First-principles data

[r2SCAN meta-GGA] TiAg2Al3 in Pm: DOS within ~0.2 eV of EF = 0.350 states/eV per atom, isotropically averaged Drude plasma energy = 4.545 eV, direction-averaged ρλ = 16.27 10⁻¹⁶ Ω m²
[LAK] TiMoCu in #129, ε_biax = -0.75% in the (100) plane: DOS within ~0.2 eV of EF = 0.467 states/eV per atom